Task: estimate the DD-PBE0 on HSE06 geometries result for B on Al's site next to Ca on Al's site in wurtzite AlN [P63mc] (charge +1, spin 1, about C1 symmetry).
Answer: total aluminum spin population 0.01 electrons, total boron spin population 0.00 electrons, total calcium spin population 0.05 electrons and total nitrogen spin population 1.95 electrons

Q: What does DD-PBE0 on HSE06 geometries give for the C_Al-Ca_Al complex in α-Al2O3 [R-3c] (charge state -3, total spin 1/2, approximate point group C1)?
A: The total aluminum spin population is 0.04 electrons, the total carbon spin population is 0.74 electrons, the total calcium spin population is 0.00 electrons and the total oxygen spin population is 0.22 electrons.